Calculated properties

Within r2SCAN meta-GGA, PdPt3 (P6_3/mmc) is found to have a lattice constant a of 5.478 Å, a lattice constant c of 4.697 Å, a density of 18.82 g/cm³, a mean distance to the nearest neighbour of 2.734 Å and a shortest distance between two atoms of 2.732 Å.